Computed values

According to PBEsol ΔSCF on r2SCAN+rVV10 geometries, a C atom (in C4H10Ga; bonded to 3 H and C; C-C 1.53 Å) of reacted GaEt3 (split into C4H10Ga (on W) and C2H5 (on W)) on W(110) (clean surface) (adsorbed at an areal density of 0.88/nm²) (remark: its lab check passed, but had no case like this; other products may be lower; a charge-transfer final state, so the main line may lie higher) has an EB(C 1s) (EF = 0, calibrated to one experimental line) of 284.65 eV. At the HSE06 on r2SCAN geometries level, a Ga atom (bonded to 4 O; 3.71 Å from the defect) at interstitial H (charge -1; as H on metal; nearest metals In at 1.7 Å, Zn at 3.2 Å, Ga at 3.4 Å, Ga at 3.7 Å and Zn at 3.8 Å) in InGaZnO4 (amorphous, low density, 4.75 g/cm³) (remark: such values missed their lab check; a learned potential made the glass; usually not the lowest form at this charge) shows a C_Q(⁷¹Ga) of 24.5 MHz.